DFT results

At the r2SCAN+rVV10 level, one H2O molecule in regular-density glassy SiO2 (structure created by bond switching) (at one cell's bottleneck, centred 2.47 Å from the nearest atom of the undisturbed glass, closest contact H to O 1.75 Å) (remark: not checked against measurements; the glass is a bond-switching model; a lower path may be missing) shows a permeation activation energy EP (maximum along the most favorable pathway through the glass, measured from the free gas) of -0.10 eV, an Ea for diffusion (highest transition state on the easiest route through the glass vs. the most stable site) of 0.45 eV and a ΔZPE (permeation barrier) of 0.09 eV.